DFT results

Calculations on orthorhombic Sc₂HfTe₄ [Cmmm] with PBEsol yield a lowest optical phonon at the zone centre (negative if imaginary) of 29.81 cm⁻¹. Calculations on rutile SnO₂ (under uniaxial strain of +1.6% in the [110] direction, other dimensions fixed) with BEEF-vdW yield a lowest optical phonon at the zone centre (negative if imaginary) of 118.0 cm⁻¹.